Calculated properties

r2SCAN predicts that AgIn5Y6 (space group #65) (uniaxial strain ∥ [001]: +0.8%) has a volume of 26.2 Å³/atom.